Simulation summary

| compound | system | functional | remark | result |
|---|---|---|---|---|
| formation of surface-bound EtCp and one O adatom from the adsorbed ring species cyclo[C(CH$_{2}$CH$_{3}$)(O)CHCHCHCH] on Rh(211) | - | harmonic transition-state theory on r2SCAN+rVV10//rev-vdW-DF2 | the same calculation in rev-vdW-DF2 missed its lab check on barriers; the slab's lower magnetic state isn't used | log10 of the forward rate constant in s⁻¹ (200 °C) 9.0; log10 of the forward rate constant in s⁻¹ (300 °C) 9.7; log10 of the forward rate constant in s⁻¹ (400 °C) 10.2; log10 of the backward rate constant in s⁻¹ (300 °C, per site at unit coverages) -0.3 |
| reaction Ru(hfac)* + O* → Ru(CF3C(O)CC(CF3)O)* + OH* on Ru(0001) | hfac: hexafluoroacetylacetonate | harmonic transition-state theory on optB88-vdW//rev-vdW-DF2 | the same calculation in rev-vdW-DF2 missed its lab check on barriers; the barrier may be far too high, as the path may not begin at the reactant's lowest pose | log10 of the forward rate constant in s⁻¹ (200 °C, per site at unit coverages) -1.9; log10 of the forward rate constant in s⁻¹ (300 °C, per site at unit coverages) 0.7; log10 of the forward rate constant in s⁻¹ (400 °C, per site at unit coverages) 2.6; log10 of the backward rate constant in s⁻¹ (300 °C, per site at unit coverages) 4.7 |
| CH$_{3}$CHCH$_{2}$(a) → CH$_{2}$CHCH$_{2}$(a) + H(a) on the Mo(321) facet | - | harmonic transition-state theory on rev-vdW-DF2 | this method missed its lab check on barriers | log10 of the forward rate constant in s⁻¹ (200 °C) 10.0; log10 of the forward rate constant in s⁻¹ (300 °C) 10.6; log10 of the forward rate constant in s⁻¹ (400 °C) 11.0; log10 of the backward rate constant in s⁻¹ (300 °C, per site at unit coverages) 2.8; log10 of the reaction probability per collision from the gas (300 °C) 0.0 |
| the reaction SiF(CH3)2* → Si(CH3)2* + F* on Ir(111) | - | harmonic transition-state theory on RPBE//rev-vdW-DF2 | - | log10 of the forward rate constant in s⁻¹ (200 °C) -1.9; log10 of the forward rate constant in s⁻¹ (300 °C) 0.7; log10 of the forward rate constant in s⁻¹ (400 °C) 2.6; log10 of the backward rate constant in s⁻¹ (300 °C, per site at unit coverages) 9.4 |
| MoO(OH)Br$_{2}$* → MoO$_{2}$Br$_{2}$* + H* on the Si-terminated tetragonal MoSi$_{2}$(112) surface | - | harmonic transition-state theory on rev-vdW-DF2 | this method missed its lab check on barriers; the surface itself rearranges; the saddle is mainly another motion than the bond's breaking; further bonds break past the saddle | log10 of the forward rate constant in s⁻¹ (200 °C) 3.0; log10 of the forward rate constant in s⁻¹ (300 °C) 4.7; log10 of the forward rate constant in s⁻¹ (400 °C) 6.0; log10 of the backward rate constant in s⁻¹ (300 °C, per site at unit coverages) 2.2 |
| decomposition of adsorbed CH$_{3}$CH(CH$_{3}$)NC(CH$_{3}$)(O)NCH(CH$_{3}$)CH$_{3}$ to adsorbed CH$_{3}$CH(CH$_{3}$)NC(CH$_{3}$)O and adsorbed CH$_{3}$CH(CH$_{3}$)N on the Cu(111) surface | - | harmonic transition-state theory on rev-vdW-DF2 | this method missed its lab check on barriers | log10 of the forward rate constant in s⁻¹ (200 °C) 10.7; log10 of the forward rate constant in s⁻¹ (300 °C) 11.1; log10 of the forward rate constant in s⁻¹ (400 °C) 11.4; log10 of the backward rate constant in s⁻¹ (300 °C, per site at unit coverages) -7.3 |
| the reaction CH3CHCHCH* → CH3CCHCH* + H* on Si-terminated PtSi(011) (axes b < a < c) | - | harmonic transition-state theory on RPBE//rev-vdW-DF2 | the barrier may be too low, as DFT didn't follow the whole path | log10 of the forward rate constant in s⁻¹ (200 °C) -2.5; log10 of the forward rate constant in s⁻¹ (300 °C) 0.2; log10 of the forward rate constant in s⁻¹ (400 °C) 2.1; log10 of the backward rate constant in s⁻¹ (300 °C, per site at unit coverages) 1.1 |
| AlH$_{2}$Cl* → AlH$_{2}$* + Cl* on the Al-terminated RuAl(100) surface | - | harmonic transition-state theory on RPBE//rev-vdW-DF2 | - | log10 of the forward rate constant in s⁻¹ (200 °C) 6.8; log10 of the forward rate constant in s⁻¹ (300 °C) 7.8; log10 of the forward rate constant in s⁻¹ (400 °C) 8.5; log10 of the backward rate constant in s⁻¹ (300 °C, per site at unit coverages) 8.5; log10 of the reaction probability per collision from the gas (300 °C) 0.0 |
| the reaction CH2CCH* → CH2C* + CH* on Al/Rh-terminated RhAl(110) | - | harmonic transition-state theory on optB88-vdW//rev-vdW-DF2 | the same calculation in rev-vdW-DF2 missed its lab check on barriers | log10 of the forward rate constant in s⁻¹ (200 °C) -4.9; log10 of the forward rate constant in s⁻¹ (300 °C) -1.7; log10 of the forward rate constant in s⁻¹ (400 °C) 0.5; log10 of the backward rate constant in s⁻¹ (300 °C, per site at unit coverages) 6.5 |
| the reaction SiH2Cl2* → SiH2Cl* + Cl* on Si-terminated C54-TiSi2(111) precovered with 3.7 N(CH3)2 per nm² | 1.36 nm² cell | harmonic transition-state theory on optB88-vdW//rev-vdW-DF2 | the same calculation in rev-vdW-DF2 missed its lab check on clean surfaces' barriers; an adsorbed state may be short-lived; it may split as it lands; the layer rearranges into a higher form than its reference, and a lower one may exist | log10 of the forward rate constant in s⁻¹ (200 °C) 0.6; log10 of the forward rate constant in s⁻¹ (300 °C) 2.5; log10 of the forward rate constant in s⁻¹ (400 °C) 3.8 |
| reaction Ru(Me-amd)2(CO)* → Ru(Me-amd)2* + CO* on Ru/Si-terminated CsCl-type RuSi(110) | Me-amd: N,N'-dimethylacetamidinate | harmonic transition-state theory on r2SCAN+rVV10//rev-vdW-DF2 | the same calculation in rev-vdW-DF2 missed its lab check on barriers | log10 of the forward rate constant in s⁻¹ (200 °C) -0.3; log10 of the forward rate constant in s⁻¹ (300 °C) 2.1; log10 of the forward rate constant in s⁻¹ (400 °C) 3.8; log10 of the backward rate constant in s⁻¹ (300 °C, per site at unit coverages) -1.7 |
| the reaction Al(N(CH3)2)(CH3)* → Al(CH3)* + N(CH3)2* on Al-terminated γ-TiAl(110) | - | harmonic transition-state theory on r2SCAN+rVV10//rev-vdW-DF2 | the same calculation in rev-vdW-DF2 missed its lab check on barriers; the slab's lower magnetic state isn't used | log10 of the forward rate constant in s⁻¹ (200 °C) 4.9; log10 of the forward rate constant in s⁻¹ (300 °C) 6.3; log10 of the forward rate constant in s⁻¹ (400 °C) 7.4; log10 of the backward rate constant in s⁻¹ (300 °C, per site at unit coverages) 7.9 |
| surface reaction C$_{2}$H$_{2}$_ads → CHC_ads + H_ads on NiAl(110), Al/Ni termination | - | harmonic transition-state theory on optB88-vdW//rev-vdW-DF2 | the same calculation in rev-vdW-DF2 missed its lab check on barriers | log10 of the forward rate constant in s⁻¹ (200 °C) -0.7; log10 of the forward rate constant in s⁻¹ (300 °C) 1.8; log10 of the forward rate constant in s⁻¹ (400 °C) 3.5; log10 of the backward rate constant in s⁻¹ (300 °C, per site at unit coverages) 4.7; log10 of the reaction probability per collision from the gas (300 °C) 0.0 |
| conversion of adsorbed TiI₄ and adsorbed AlI₂ into adsorbed AlI₃ and adsorbed TiI₃ on Al-terminated Al₃Ti(110) | - | harmonic transition-state theory on optB88-vdW//rev-vdW-DF2 | the same calculation in rev-vdW-DF2 missed its lab check on barriers; close to its periodic image, so may depend on the cell's size; further bonds break past the saddle | log10 of the forward rate constant in s⁻¹ (200 °C, per site at unit coverages) 9.9; log10 of the forward rate constant in s⁻¹ (300 °C, per site at unit coverages) 10.4; log10 of the forward rate constant in s⁻¹ (400 °C, per site at unit coverages) 10.7; log10 of the backward rate constant in s⁻¹ (300 °C, per site at unit coverages) 9.4 |
| surface reaction CH$_{3}$CHCHC_ads → CH$_{3}$CCHC_ads + H_ads on NiSi(111), Ni/Si termination | - | harmonic transition-state theory on rev-vdW-DF2 | this method missed its lab check on barriers | log10 of the forward rate constant in s⁻¹ (200 °C) 6.4; log10 of the forward rate constant in s⁻¹ (300 °C) 7.6; log10 of the forward rate constant in s⁻¹ (400 °C) 8.4; log10 of the backward rate constant in s⁻¹ (300 °C, per site at unit coverages) 2.9 |